Simulation summary

Be$_{2}$Br$_{3}$Cl (Cm, monoclinic) by HSE06@PBE -> calculated bandgap 6.71 eV
GaSe, 2D sheet, bilayer, parallel stacking, Se over Se by PBE+D3(BJ) -> calculated bandgap 1.68 eV
MgCdZn2O4 (P4/mmm), 1 + 1 superlattice by GW (G0W0 from PBE) -> calculated bandgap 1.36 eV
Ta2NbN3 (P-6) by r²SCAN -> calculated bandgap 0.00 eV